We ran DFT-LDA on HfSnPtSe₆ (space group R3, rhombohedral) (under 2 GPa pressure) and found that its computed Eg (direct) is 0.946 eV. When Cs₂Ag₂HfS₄ (space group C222, orthorhombic) (keeping the Cs₂Na₂HfS₄ lattice) is calculated with evGW@r²SCAN, the computed Eg (direct) is 4.250 eV. We ran WC on Sr₂AgO₂I (space group R-3m, rhombohedral) and found that its computed Eg (direct) is 2.757 eV. When Cu2ZnGeS2Te2 (space group C2) (-1.2% biaxial strain in the (001) plane) is calculated with HSEsol+SOC, the computed Eg (direct) is 0.957 eV. We ran HSE06+D3 on C₆F₈O₄ (space group P-1, triclinic) (under uniaxial strain of -1.5% in the [100] direction) and found that its computed Eg (direct) is 4.577 eV. When Cs₂SrSnGeS₄ (space group Cm, monoclinic) is calculated with evGW0@r²SCAN, the computed Eg (direct) is 2.265 eV. When ordered MoSe₀.₂₅Te₁.₇₅ (space group P3m1, trigonal) ((0001)-plane biaxial strain: -2.4%) is calculated with PBE0@PBE, the computed Eg (direct) is 1.850 eV. We ran DFT-LDA on Hg₂Mg₃SSe₄ (space group R3m, rhombohedral) (remark: doubtful: the gap is so narrow that the bands may be crossed or inverted) and found that its computed Eg (direct) is 0.051 eV.